crystal; symmetry; theory; average bond length from Ag to its 12 closest atoms [angstrom]
Nb4Zn2AgAl6Si3; Pmm2, no. 25; PBEsol; 2.828